OSG (SiCOH) with a Si-CH2-Si to Si-O-Si ratio of 1:3 (Si32C16O48H32 cell), reaction Si-C + HBr → Si-Br + H-C of one molecule with one Si-C bond, lowest found in a search over such bonds by PBE0-D3(BJ) on r²SCAN+rVV10 geometries (remark: barely checked against measurements; the glass is a bond-switching model; probably about 0.2 eV too low, to judge by coupled cluster on molecules) => ΔE‡ (relative to the separated gas molecule and glass) 0.94 eV
Hf2Si2O5N2 with an amorphous structure, reaction Hf-N + H2 → Hf-H + H-N of one molecule with one Hf-N bond, at one 2.05 Å bond picked for a low product, with the attacked Hf bonded to 3 N and 3 O, and the leaving N to 1 Si and 2 Hf at angles of 116° and 130° to the bond by rev-vdW-DF2 on r²SCAN+rVV10 geometries (remark: barely checked against measurements; a learned potential made the glass; probably about 0.2 eV too low, to judge by coupled cluster on molecules; the search is unsure in glasses with a metal; the attacked bond doesn't fully break) => ΔE‡ (relative to the separated gas molecule and glass) 0.90 eV, barrier to reaction from the molecule's energetically most favourable state beside the bond 0.47 eV
amorphous La2Si2O7, reaction La-O + H2S → La-SH + H-O of one molecule with one La-O bond, at one 2.41 Å bond picked for a low transition state, with the attacked La bonded to 7 O, and the leaving O to 1 Si and 2 La at angles of 97° and 121° to the bond by r²SCAN on r²SCAN+rVV10 geometries (remark: barely checked against measurements; a learned potential made the glass; other bonds change too; probably about 0.2 eV too low, to judge by coupled cluster on molecules; the search is unsure in glasses with a metal; the attacked bond doesn't fully break) => ΔE‡ (relative to the separated gas molecule and glass) -0.04 eV
Ta3N5 with an amorphous structure, reaction Ta-N + NH3 → Ta-NH2 + H-N of one molecule with one Ta-N bond, mean over 2 typical bonds by r²SCAN+rVV10 (remark: barely checked against measurements; a learned potential made the glass; probably about 0.2 eV too low, to judge by coupled cluster on molecules; the search is unsure in glasses with a metal; the molecule may have easier ways to react; at some sites the attacked bond doesn't fully break) => ΔE‡ (relative to the separated gas molecule and glass) 2.51 eV